Task: estimate the DLPNO-CCSD(T)/CBS//B3LYP-D4 plus ωB97M-V/SMD solvation result for the splitting of the silicon–hydrogen bond of SiH(GeH3)F–H (a cluster mimicking SiGe) by solvent water (3 additional explicit water molecules, pure water, associative mechanism) (remark: this method missed its lab check; the change with temperature is unreliable).
Answer: log10 of the Eyring rate constant per bond (s⁻¹) in pure water at 80 °C -1.2 and log10 of the Eyring rate constant per bond (s⁻¹) in pure water at 160 °C 0.0

Q: What does r²SCAN-D4/SMD//B3LYP-D4 give for the aqueous cleavage of the Si-O bond of SiF2-O in the ring SiF2O(SiH2O) (a cluster model of strained SiO2) by F⁻ (associative pathway, 3 additional explicit waters, etchant concentration 1 mol/L) (remark: this method missed its lab check; the change with temperature is unreliable; rough, as its top isn't a saddle)?
A: The per-bond log10 TST rate (rate in s⁻¹) for 1 M etchant at T = 80 °C is 6.0.

Task: estimate the ωB97M-V/C-PCM//B3LYP-D4 result for the aqueous cleavage of the Si-H bond of Si(SiH3)3-H (a cluster model of silicon) by HF2⁻ with NH4⁺ (associative reaction path, 1 M etchant as a preformed complex, 3 added explicit waters) (remark: this method missed its lab check; the change with temperature is unreliable).
Answer: log10 k (Eyring, per bond, k in s⁻¹, 80 °C, 1 M preassociated etchant) -2.5

Task: estimate the LC-ωPBE-D3(BJ)/SMD//B3LYP-D4 result for the aqueous cleavage of the Ti-O bond of Ti(OH)3-OSi(OH)3 (a cluster model of a silicate of Ti) by HF2⁻ (3 further explicit waters, etchant at 1 mol/L, a path on which the metal first binds the new group) (remark: this method missed its lab check; the change with temperature is unreliable; the metal has fewer neighbors than in many solids, so may react far more easily than its film; the metal may hold too few waters; ωB97M-V's barriers on metals are below measured ones; forms with a further bridge, which can be much lower, were left out).
Answer: per-bond log10 TST rate (rate in s⁻¹) for 1 M etchant at T = 80 °C 5.3

Task: estimate the LC-ωPBE-D3(BJ)/SMD//B3LYP-D4 result for the aqueous cleavage of the B-O bond of B(OH)2-OSi(OH)3 (a cluster model of borosilicate glass) by HF with acetic acid (associative reaction path, 1 M etchant as a preformed complex, 3 added explicit waters) (remark: this method missed its lab check; the change with temperature is unreliable).
Answer: log10 k (Eyring, per bond, k in s⁻¹, 80 °C, 1 M preassociated etchant) 4.7

Q: What does LC-ωPBE-D3(BJ)/SMD//B3LYP-D4 give for the aqueous oxidation of the Si-Sb bond of SiH2(OH)-SbH2 (a cluster model of antimony-doped silicon) by peracetic acid (multistep oxidation in 1 M etchant with 3 extra explicit solvent waters) (remark: this method missed its lab check; the change with temperature is unreliable; B3LYP-D4 and ωB97M-V disagree, so the saddle may be misplaced)?
A: The per-bond log10 TST rate (rate in s⁻¹) for 1 M etchant at T = 80 °C is -4.1.

Q: What does r²SCAN-D4/SMD//B3LYP-D4 give for the aqueous oxidation of the Ge-H bond of Ge(SiH3)3-H (a cluster model of SiGe) by peracetic acid (3 further explicit waters, etchant at 1 mol/L, one-step oxidation) (remark: this method missed its lab check; the change with temperature is unreliable; B3LYP-D4 and ωB97M-V disagree, so the saddle may be misplaced; ωB97M-V's barriers for Ge and SiGe are far above those from measured etch rates)?
A: The per-bond log10 TST rate (rate in s⁻¹) for 1 M etchant at T = 80 °C is 1.8.

Task: estimate the LC-ωPBE-D3(BJ)/SMD//B3LYP-D4 result for the aqueous cleavage of the Si-N bond of Si(NH2)(OH)2-NHSiH3 (a cluster model of silicon nitride) by HF2⁻ (3 further explicit waters, etchant at 1 mol/L, associative path) (remark: this method missed its lab check; the change with temperature is unreliable; probably overstates the barrier, as another protonated group would leave first; ωB97M-V's Si-N barriers are far below those from measured etch rates).
Answer: per-bond log10 TST rate (rate in s⁻¹) for 1 M etchant at T = 80 °C 4.1

Q: What does PBE0-D3(BJ)/SMD//B3LYP-D4 give for the H3O⁺-promoted hydrolysis of the Si–N bond of the Si3N4 model cluster SiH(OH)2-NHSiH3 in water (associative pathway, 3 additional explicit waters, etchant concentration 1 mol/L) (remark: this method missed its lab check; the change with temperature is unreliable; the vibrations don't confirm a saddle; ωB97M-V's Si-N barriers are far below those from measured etch rates)?
A: The per-bond log10 TST rate (rate in s⁻¹) for 1 M etchant at T = 80 °C is 5.1 and the per-bond log10 TST rate (rate in s⁻¹) for 1 M etchant at T = 160 °C is 4.8.

Q: What does LC-ωPBE-D3(BJ)/SMD//B3LYP-D4 give for the aqueous cleavage of the Si-N bond of Si(OH)-NH at a corner of the cage Si4(NH)6, whose other corners bear H (a cluster model of silicon nitride) by F⁻ (3 further explicit waters, etchant at 1 mol/L, associative path) (remark: this method missed its lab check; the change with temperature is unreliable; ωB97M-V's Si-N barriers are far below those from measured etch rates)?
A: The per-bond log10 TST rate (rate in s⁻¹) for 1 M etchant at T = 80 °C is 3.3.

Task: estimate the ωB97M-V/C-PCM//B3LYP-D4 result for Si-Si scission by F⁻(aq) (Si model cluster: SiH2(OH)-SiH(SiH3)2) (associative pathway, 3 additional explicit waters, etchant concentration 1 mol/L) (remark: this method missed its lab check; the change with temperature is unreliable).
Answer: per-bond log10 TST rate (rate in s⁻¹) for 1 M etchant at T = 80 °C 5.9

Q: What does r²SCAN-D4/SMD//B3LYP-D4 give for the aqueous cleavage of the Si-N bond of Si(NHSiH3)2F-NHSiH3 (a cluster model of silicon nitride) by NH2OH (by its O) (associative pathway, 3 additional explicit waters, etchant concentration 1 mol/L) (remark: this method missed its lab check; the change with temperature is unreliable; ωB97M-V's Si-N barriers are far below those from measured etch rates)?
A: The per-bond log10 TST rate (rate in s⁻¹) for 1 M etchant at T = 80 °C is 3.3.

Task: estimate the r²SCAN-D4/SMD//B3LYP-D4 result for the aqueous cleavage of the Si-H bond of Si(SiH3)(NH2)(OH)-H (a cluster model of silicon with nitrogen) by water (3 additional explicit water molecules, pure water, associative mechanism) (remark: this method missed its lab check; the change with temperature is unreliable; probably overstates the barrier, as another protonated group would leave first).
Answer: log10 of the Eyring rate constant per bond (s⁻¹) in pure water at 80 °C 3.2 and log10 of the Eyring rate constant per bond (s⁻¹) in pure water at 160 °C 3.8

Task: estimate the LC-ωPBE-D3(BJ)/SMD//B3LYP-D4 result for the oxidation by aqueous H2O2 of the Si–Si bond in silicon modeled as a Si(SiH3)2F–SiH3 cluster (multistep oxidation in 1 M etchant with 3 extra explicit solvent waters) (remark: this method missed its lab check; the change with temperature is unreliable).
Answer: per-bond log10 TST rate (rate in s⁻¹) for 1 M etchant at T = 80 °C -1.7

Task: estimate the PBE0-D3(BJ)/SMD//B3LYP-D4 result for the aqueous cleavage of the Si-O bond of SiF3-OSi(OH)F2 (a cluster model of SiO2) by HF2⁻ (3 further explicit waters, etchant at 1 mol/L, associative path) (remark: this method missed its lab check; the change with temperature is unreliable).
Answer: per-bond log10 TST rate (rate in s⁻¹) for 1 M etchant at T = 80 °C 9.4

Q: What does PBE0-D3(BJ)/SMD//B3LYP-D4 give for the aqueous cleavage of the Ge-Si bond of GeH2(SiH3)-SiH3 (a cluster model of SiGe) by HCl (3 further explicit waters, etchant at 1 mol/L, its parts already together, direct path with no adduct) (remark: this method missed its lab check; the change with temperature is unreliable; ωB97M-V's barriers for Ge and SiGe are far above those from measured etch rates)?
A: The log10 k (Eyring, per bond, k in s⁻¹, 80 °C, 1 M preassociated etchant) is -10.6.

Q: What does PBE0-D3(BJ)/SMD//B3LYP-D4 give for GeH(SiH3)(OH)-H + HF2⁻ (aqueous Ge-H cleavage, SiGe cluster model) (associative pathway, 3 additional explicit waters, etchant concentration 1 mol/L) (remark: this method missed its lab check; the change with temperature is unreliable; ωB97M-V's barriers for Ge and SiGe are far above those from measured etch rates)?
A: The per-bond log10 TST rate (rate in s⁻¹) for 1 M etchant at T = 80 °C is -5.5.

Task: estimate the ωB97M-V/C-PCM//B3LYP-D4 result for the SiH3-SiH3 + NH3 reaction in water (Si–Si cleavage, cluster model of Si) (3 additional explicit water molecules, 1 M etchant, direct pathway without adduct formation) (remark: this method missed its lab check; the change with temperature is unreliable).
Answer: per-bond log10 TST rate (rate in s⁻¹) for 1 M etchant at T = 80 °C -9.9

Task: estimate the PBE0-D3(BJ)/SMD//B3LYP-D4 result for the aqueous cleavage of the Si-N bond of Si(NHSiH3)(NH2)2-NHSiH3 (a cluster model of silicon nitride) by HF with H3O⁺ (3 further explicit waters, etchant at 1 mol/L, its parts already together, associative path) (remark: this method missed its lab check; the change with temperature is unreliable; probably overstates the barrier, as another protonated group would leave first; ωB97M-V's Si-N barriers are far below those from measured etch rates).
Answer: log10 k (Eyring, per bond, k in s⁻¹, 80 °C, 1 M preassociated etchant) 5.3

Q: What does r²SCAN-D4/SMD//B3LYP-D4 give for the aqueous oxidation of the Si-C bond of SiF3-CH3 (a cluster model of a low-k organosilicate) by H2SO5 (3 further explicit waters, etchant at 1 mol/L, its parts already together, multistep oxidation) (remark: this method missed its lab check; the change with temperature is unreliable; B3LYP-D4 and ωB97M-V disagree, so the saddle may be misplaced)?
A: The log10 k (Eyring, per bond, k in s⁻¹, 80 °C, 1 M preassociated etchant) is -3.2 and the log10 k (Eyring, per bond, k in s⁻¹, 130 °C, 1 M preassociated etchant) is -2.4.

Task: estimate the PBE0-D3(BJ)/SMD//B3LYP-D4 result for the SiON wet-etch step in which HF2⁻ cleaves the Si-N bond of the model cluster Si(NHSiH3)(OSiH3)(OH)-NHSiH3 in water (associative pathway, 3 additional explicit waters, etchant concentration 1 mol/L) (remark: this method missed its lab check; the change with temperature is unreliable; ωB97M-V's Si-N barriers are far below those from measured etch rates).
Answer: per-bond log10 TST rate (rate in s⁻¹) for 1 M etchant at T = 80 °C 3.8

Q: What does ωB97M-V/C-PCM//B3LYP-D4 give for the wet-etch step in which HF and H3O⁺ in water jointly break the Si-O bond of the SiO2 cluster model Si(OSiH3)2F-OSiH3 (associative reaction path, 1 M etchant as a preformed complex, 3 added explicit waters) (remark: this method missed its lab check; the change with temperature is unreliable)?
A: The log10 k (Eyring, per bond, k in s⁻¹, 80 °C, 1 M preassociated etchant) is -1.0.

Task: estimate the DLPNO-CCSD(T)/CBS//B3LYP-D4 plus ωB97M-V/SMD solvation result for OH⁻-induced splitting of GeH(SiH3)(OH)-SiH3 (SiGe model cluster) at its Ge–Si bond under aqueous conditions (associative pathway, 3 additional explicit waters, etchant concentration 1 mol/L) (remark: this method missed its lab check; the change with temperature is unreliable; ωB97M-V's barriers for Ge and SiGe are far above those from measured etch rates).
Answer: per-bond log10 TST rate (rate in s⁻¹) for 1 M etchant at T = 80 °C -1.9

Task: estimate the ωB97M-V/C-PCM//B3LYP-D4 result for the aqueous cleavage of the Si-O bond of Si(OH)2F-OSiH3 (a cluster model of SiO2) by HF with H3O⁺ (3 further explicit waters, etchant at 1 mol/L, its parts already together, associative path) (remark: this method missed its lab check; the change with temperature is unreliable).
Answer: log10 k (Eyring, per bond, k in s⁻¹, 80 °C, 1 M preassociated etchant) 1.1